Simulation summary

DD-r2SCAN predicts that Ge replacing Zn in Te1 Zn1 (spin state with total moment 1 μB for defect charge +1 and 0 μB for defect charge 0) (remark: such values missed their lab check) has a vertical emission energy if radiative (electron capture at charge +1) of 1.29 eV, a vertical photoionization energy (electron release from charge 0) of 1.81 eV, a vertical emission energy if radiative (hole capture at charge 0) of 0.69 eV and a vertical photoionization energy (hole release from charge +1) of 1.20 eV.
r2SCAN+rVV10 predicts that Cr replacing Mo in 2H-MoTe<sub>2</sub> (remark: this charge state isn't settled) has a Bader charge of the Cr atom (defect charge 0) of 0.87 e and a Bader charge of the Cr atom (defect charge -1) of 0.86 e.
rev-vdW-DF2 gives an ordered monolayer of the sulfonic acid C18H38O3S (R-SO3H → RSO3* + ½ H2, R = octadecyl) on bare Ta(110) (3.72 molecules per nm², 2 per cell) (remark: this kind of calculation missed its lab check; such changes were mostly too negative) a change in work function on coating of -2.74 eV.
r2SCAN gives an unsupported 2.34-nm-thick nanosheet with (110) faces, made of Al2 Au1 [#225] (11-layer slab) (remark: this method missed its lab check on elements' work functions) a work function of 4.63 eV.
RPBE//rev-vdW-DF2 gives the reaction Al(C2H5)2(Cp)* → Al(C2H5)2* + (Cp)* on Al-terminated Ni2Al3(10-11) (remark: the barrier may be too low, as DFT didn't follow the whole path) an energy of the transition state relative to the gas-phase reactant of -0.14 eV.
DD-r2SCAN predicts that a Ga vacancy paired with Si replacing Ga in Ga1 N1 (spin state with total moment 2 μB for defect charge 0 and 1 μB for defect charge -1) (remark: the spin is unsure; such values missed their lab check) has a relaxation energy (charge 0, from the geometry of charge -1) of 0.59 eV, a Huang Rhys factor (charge 0, from the geometry of charge -1) of 14, an effective phonon energy (charge 0, along the 0/-1 configuration coordinate) of 36 meV, a relaxation energy (charge -1, from the geometry of charge 0) of 0.65 eV, a Huang Rhys factor (charge -1, from the geometry of charge 0) of 15 and an effective phonon energy (charge -1, along the 0/-1 configuration coordinate) of 39 meV.
r2SCAN + T-matrix and Boltzmann transport predicts that As replacing Hf in monoclinic HfO<sub>2</sub> [#14] (1E20 defects/cm3, charge +1 each, free-carrier scattering off, lattice constants a < b < c) (remark: this method missed its lab check on dopants that give free carriers; the defect's scattering is probably a little low; the host's anharmonic force constants fit less well than usual) has a lattice thermal conductivity at 300 K (along a) of 11.3 W/(m K), a lattice thermal conductivity at 300 K (along b) of 12.2 W/(m K) and a lattice thermal conductivity at 300 K (perpendicular to a and b) of 9.65 W/(m K).
optB88-vdW//rev-vdW-DF2 gives the surface reaction N<sub>2</sub>H<sub>4</sub>(ads) → 2 NH<sub>2</sub>(ads) on Rh(211) with 1.7 preadsorbed Cp ligands per nm² (surface cell area 1.78 nm²) (remark: the same calculation in rev-vdW-DF2 missed its lab check on clean surfaces' barriers; the search may have missed a lower arrangement of the layer; the clean surface's cell may differ in width) an energy of the transition state less that on the clean surface, both relative to the gas of 0.29 eV.
ωB97M-V//ωB97X-D3(BJ) gives the reaction Rh(acac)(cod)(g) + SiH<sub>2</sub>Cl<sub>2</sub>(g) → Rh(SiHCl<sub>2</sub>)(cod)(g) + Hacac(g) (Hacac: acetylacetone (enol), acac: acetylacetonate, cod: 1,5-cyclooctadiene) a Eckart tunneling factor at the highest transition state (100 °C) of 1, a Eckart tunneling factor at the highest transition state (200 °C) of 1, a Eckart tunneling factor at the highest transition state (300 °C) of 1 and a Eckart tunneling factor at the highest transition state (400 °C) of 1.
LAK ΔSCF on r2SCAN geometries predicts that an O atom (neighbours Ga at 1.81 Å (which has 4 O), Zn at 1.85 Å (4 O), Zn at 1.91 Å (4 O)) in amorphous Ga-Zn oxide (Ga:Zn = 1:1) (defect-free, quenched sample 8) (remark: not checked against measurements; a learned potential made the glass) has a core-level O 1s binding-energy shift (relative to its element's mean in the defect-free film) of -0.31 eV.
HISS predicts that Fe on Si's site near the interface of pseudomorphic Si0.75Ge0.25 on Si(001) (2.1 Å into the Si<sub>0.75</sub>Ge<sub>0.25</sub> from interface 1, site bonded to 4 Si) (remark: one site in one model; one charge is only metastable) has a transition level above valence band of Si0.75Ge0.25 (+1/0) of -0.04 eV.
transition-state theory on PBEsol predicts that one Cr adatom at the triangular-microfaceted B step of the Pd(111) surface (remark: the same calculation in r2SCAN+rVV10 missed its lab check on barriers; the adatom is metastable, as it's lower once it enters or rearranges the surface) has a rate per path of hopping along the step's foot (25 °C) of 2.2e+06 s⁻¹, a rate per path of hopping along the step's foot (100 °C) of 3.6e+07 s⁻¹, a rate per path of hopping along the step's foot (250 °C) of 8.9e+08 s⁻¹ and a rate per path of hopping along the step's foot (400 °C) of 5.3e+09 s⁻¹.
rev-vdW-DF2 predicts that the band of the bend of OH bonded to Si (mixed with the Si-O stretch of OH bonded to Si; motion of the slab's own bonds; one mode per cell) at the reacting site after the step O-HfCl3* + H → O-HfCl2* + HCl (earlier: HfCl4 binds at O-H and loses Cl as HCl) on hydroxylated α-cristobalite SiO<sub>2</sub>(101) (single silanols, 4.9 OH/nm²) (cell area 1.6 nm²) (remark: not checked against measurements; the product may have lower forms) has an infrared intensity (per cell, field normal to the surface) of 2.4 km/mol.
HSE06 at r2SCAN's lattice predicts that F replacing O paired with Be replacing Ga in beta-Ga<sub>2</sub>O<sub>3</sub> (charge state 0, occupying a 4-coordinated Ga site and a 3-coordinated O site, Cs point symmetry) has a mean distance from Be to 3 O neighbours (for the defect's Be) of 1.588 Å and a mean distance from F to 2 Ga neighbours (for the defect's F) of 2.021 Å.
r2SCAN+rVV10//rev-vdW-DF2 predicts that the reaction Co(CH3CH(CH2)NC(CH3)NCH(CH3)CH3)* → Co* + CH3CH(CH2)NC(CH3)NCH(CH3)CH3* on Co/Si-terminated CoSi(100) precovered with 15.4 Si per nm² (1.56 nm² cell) (remark: the same calculation in rev-vdW-DF2 missed its lab check on clean surfaces' barriers; the surface itself rearranges; the layer rearranges into a higher form than its reference, and a lower one may exist; the layer is metastable; the slab's lower magnetic state isn't used) has an activation barrier from the adsorbed reactant of 1.16 eV.
PBEsol (partly with r2SCAN force constants) + T-matrix and Boltzmann transport gives Ce replacing Al in Al1 N1 (neutral charge state, 1 unpaired electron, defect concentration 1 × 10²⁰ cm⁻³) (remark: the same calculation in r2SCAN missed its lab check; leaves out scattering by the defect's spin or reorientation; sensitive to a small gap between the defect's levels) a mean phonon-defect scattering rate from the mass change alone (2 THz) of 3.8 ns⁻¹, a mean phonon-defect scattering rate from the mass change alone (3 THz) of 46 ns⁻¹, a mean phonon-defect scattering rate from the mass change alone (4 THz) of 390 ns⁻¹, a mean phonon-defect scattering rate from the mass change alone (6 THz) of 90 ns⁻¹, a mean phonon-defect scattering rate from the mass change alone (8 THz) of 65 ns⁻¹ and a mean phonon-defect scattering rate from the mass change alone (12 THz) of 68 ns⁻¹.